DFT results

crystal & method & remark & dissociation energy D_0 [eV] \\
\hline
the gas-phase dissociation HfF4(NHMe2)⁻ → HfF3(NHMe2)⁻ + F & ωB97M-V//ωB97X-D3(BJ) & not checked against measurements; the ion is at best metastable; a dipole-bound anion wouldn't show in this basis & 6.18 \\
gas-phase dissociation HfCl3(StBu)⁺ → HfCl2(StBu)⁺ (rearranged) + Cl & ωB97M-V//ωB97X-D3(BJ) & not checked against measurements & 2.76 \\
gas-phase dissociation TiCp2Cl⁺ → TiCp2⁺ + Cl & ωB97M-V//ωB97X-D3(BJ) & not checked against measurements & 3.16 \\
gas-phase dissociation HfCpBr2⁻ → HfCpBr + Br⁻ & ωB97M-V//ωB97X-D3(BJ) & not checked against measurements; a ground state's spin is unsure; spin-contaminated & 2.03 \\
gas-phase dissociation Pt(MeCp)Me⁺ → Pt(MeCp)⁺ + CH3 & ωB97M-V//ωB97X-D3(BJ) & not checked against measurements & 2.76 \\
the gas-phase dissociation BEtCl2⁺ → BCl2⁺ + C2H5 & ωB97M-V//ωB97X-D3(BJ) & not checked against measurements & 1.35 \\
gas-phase dissociation MoCl3(NEtMe)⁺ → MoCl3 + NEtMe⁺ (rearranged) & ωB97M-V//ωB97X-D3(BJ) & not checked against measurements & 0.40 \\
gas-phase dissociation HfCp2F2⁻ → HfCp2F + F⁻ & ωB97M-V//ωB97X-D3(BJ) & not checked against measurements; more diffuse functions might bind the anion more; the ion is at best metastable; a dipole-bound anion wouldn't show in this basis & 2.68 \\